DFT results

Compound; Space group; Functional; Calculated band gap [eV]
As1 S1 Sc1; Cmce, #64; HSE06 hybrid DFT; 0.0
LaAl3O6; C2/c; HSE06 hybrid DFT; 5.7
Cl38 F1 H1 K8 Pb1 Sn7 Sr8; P1, #1; r2SCAN meta-GGA; 3.6
Ca16AuTi15O46(O2); P1; r2SCANh; 1.7